Computed values

We ran PBE+D3(BJ) on the Te(I) defect (site 2 of 2) in ordered RuBr1.5I1.5 in Amm2 (16.7% Te doping) and found that its lattice parameter a is 6.021 angstrom, its b is 11.36 angstrom, its c-axis length is 6.649 angstrom and its volumetric strain based on volume per atom is -0.952 %.
When a neutral Y interstitial in YTiGe in P4/nmm (24-atom cell) is calculated with DFT-r2SCAN, the largest atomic shift in the host crystal is 0.340 angstrom.
When a (11-20)-oriented intermetallic CoCu surface in P-6m2 (8.6 Å slab) is calculated with DFT-PBE, the density of states within about 0.2 eV of the Fermi energy is 1.003 states/eV per atom, the spin polarization near the Fermi level is -68.57 % and the largest on-site spin moment is 1.790 Bohr magnetons.
When the P(S) defect (3-fold site) in a sheet of Bi2S3 (bismuth(III) sulfide) (16.7% P doping) is calculated with DFT (LDA), the calculated largest gap near EF is 0.761 eV and the calculated energy separation between the highest filled and lowest empty states is 0.000 eV.
We ran DFT-PBEsol on a (11-20)-oriented CdSeTeZn surface in P3m1 (4.3 Å slab) and found that its E_vac − E_VBM is 5.78 eV.
When intermetallic Y4In3Cu in Im-3m is calculated with DFT-r2SCAN, the formation enthalpy is -0.50 eV per atom.
When the (10-11) surface of akimotoite (MgSiO3) in R-3 (11.7 Å film) is calculated with DFT-PBE, the E_vac − E_VBM is 5.49 eV.
When the Sb(Ge) defect (site 2 of 4) in CGe7Si8 in Amm2 (14.3% Sb doping) is calculated with DFT-PBE, the density of states within about 0.4 eV of the Fermi energy is 0.155 states/eV per atom.
We ran DFT-PBEsol on the Sn(In) defect (3-fold site) in AsIn2N in R3m (12.5% Sn doping) and found that its density of states within about 0.4 eV of the Fermi energy is 0.231 states/eV per atom.
When the lithium silver chloride LiAgCl2 in P4/mmm is calculated with DFT-PBE (remark: doubtful: it includes the strain energy of another functional's geometry), the E_mix (ref. LiCl and AgCl, both Fm-3m) is 30.73 meV atom⁻¹.
We ran rev-vdW-DF2 on a freestanding sheet of CrGeTe3 in R-3 (thickness 1 layer) and found that its electron affinity is 4.83 eV.
We ran PET-OMAD-S (machine-learned potential) on the (11-20) surface of MoIr in P-6m2 (8.2 Å film) and found that its γ_surf is 3.07 J m⁻².
We ran PBE+D3 on the (11-20) surface of Ga2Al3As4Sb in R3m (4.1 Å film) and found that its electron affinity is 3.50 eV.
When the Mg(i)^{0} defect in MgS (magnesium sulfide) in P6_3mc (S-rich case, periodic cell with 64 atoms) is calculated with PET-OMat-S (machine-learned potential), the formation energy E_f is 5.41 eV.
When a (11-20)-oriented CGeSi2 surface in R3m (5.2 Å slab) is calculated with DFT-PBE, the density of states within about 0.2 eV of the Fermi energy is 0.323 states/eV per atom.
When the (110) surface of BN in F-43m (15.3 Å film) is calculated with DFT (LDA), the γ_surf is 3.48 J m⁻².